| Crystal | Symmetry | Functional | Result |
|---|---|---|---|
| scandium oxyfluoride (ScOF) | Pmmn | r²SCAN+rVV10 | principal component of the electric field gradient at the scandium site 3.06 ×10²¹ V/m²; Sc quadrupolar asymmetry parameter ηQ 0.30; magnitude of CQ(Sc) 16.3 MHz; highest-frequency Sc NQR line 3.46 MHz; principal component of the electric field gradient at the oxygen site 0.82 ×10²¹ V/m²; O quadrupolar asymmetry parameter ηQ 0.89 |
| Y4GeBiTe2 | P2/m | r²SCAN+rVV10 | principal component of the electric field gradient at the germanium site 1.06 ×10²¹ V/m²; Ge quadrupolar asymmetry parameter ηQ 0.28; magnitude of CQ(Ge) 5.04 MHz; highest-frequency Ge NQR line 0.834 MHz; principal component of the electric field gradient at the bismuth site 3.82 ×10²¹ V/m²; Bi quadrupolar asymmetry parameter ηQ 0.22 |
| NbNa₃F₇ | Cm | r2SCAN | principal component of the electric field gradient at the niobium site 16.1 ×10²¹ V/m²; Nb quadrupolar asymmetry parameter ηQ 0.41; magnitude of CQ(Nb) 125 MHz; highest-frequency Nb NQR line 20.5 MHz |
| Fe₂BaNaF₉ | P2₁/c | r²SCAN+U | principal component of the electric field gradient at the sodium site 0.97 ×10²¹ V/m²; Na quadrupolar asymmetry parameter ηQ 0.93; magnitude of CQ(Na) 2.43 MHz; highest-frequency Na NQR line 1.38 MHz; principal component of the electric field gradient at the barium site 5.55 ×10²¹ V/m²; Ba quadrupolar asymmetry parameter ηQ 0.39 |
| Eu5(PO4)3Cl | P63/m | r2SCAN | principal component of the electric field gradient at the phosphorus site 0.65 ×10²¹ V/m²; P quadrupolar asymmetry parameter ηQ 0.13; principal component of the electric field gradient at the chlorine site 2.65 ×10²¹ V/m²; Cl quadrupolar asymmetry parameter ηQ 0.00; magnitude of CQ(Cl) 5.24 MHz; highest-frequency Cl NQR line 2.62 MHz |
| PdScSi | Pnma | r2SCAN | principal component of the electric field gradient at the scandium site -0.70 ×10²¹ V/m²; Sc quadrupolar asymmetry parameter ηQ 0.69; magnitude of CQ(Sc) 3.74 MHz; highest-frequency Sc NQR line 0.761 MHz; principal component of the electric field gradient at the silicon site 1.54 ×10²¹ V/m²; Si quadrupolar asymmetry parameter ηQ 0.73 |
| RhNiAs₆ | C2/m | r2SCAN | principal component of the electric field gradient at the nickel site -1.79 ×10²¹ V/m²; Ni quadrupolar asymmetry parameter ηQ 0.88; magnitude of CQ(Ni) 7.02 MHz; highest-frequency Ni NQR line 3.94 MHz; principal component of the electric field gradient at the rhodium site -1.94 ×10²¹ V/m²; Rh quadrupolar asymmetry parameter ηQ 0.33 |
| Sn₂ZrSe₄ | Pbam | r²SCAN+rVV10 | principal component of the electric field gradient at the zirconium site -1.14 ×10²¹ V/m²; Zr quadrupolar asymmetry parameter ηQ 0.53; magnitude of CQ(Zr) 4.84 MHz; highest-frequency Zr NQR line 1.38 MHz; principal component of the electric field gradient at the tin site -8.51 ×10²¹ V/m²; Sn quadrupolar asymmetry parameter ηQ 0.32 |